DFT results

Ru(0001), with a quarter layer of O in hcp hollows (2×2), surface Ru atom (bonded to 9 Ru, and to F of the adsorbate; 1.2 Å below the adsorbate-free surface's top heavy atom) beside reacted hexafluorobutadiene (split into F (on Ru) and C4F5 (on O and Ru)), coverage 0.99 per nm² by r2SCAN ΔSCF on r2SCAN+rVV10 geometries (remark: its lab check passed, but had no case like this; other products may be lower) → core-level Ru 3d5/2 binding energy (from the Fermi level, calibrated to one measured line) 279.70 eV, core-level Ru 3d5/2 binding-energy shift (relative to the substrate's own line) -0.29 eV, initial-state part of the Ru 3d5/2 shift (relative to the substrate's own line) -0.25 eV, final-state (screening) part of the Ru 3d5/2 shift (relative to the substrate's own line) -0.04 eV
bare RuAl(110), surface Ru atom (bonded to H, 6 Al and 4 Ru, and to 2 B of the adsorbate; 0.2 Å above the adsorbate-free surface's top heavy atom) beside reacted B2H6 (split into B2H4 (on Ru) and 2 × H (on Ru)), coverage 1.00 per nm² by RPBE ΔSCF on r2SCAN+rVV10 geometries (remark: its lab check passed, but had no case like this; its calibration, in a metal, may not carry over; other products may be lower) → core-level Ru 3d5/2 binding energy (from the Fermi level, calibrated to one measured line) 279.31 eV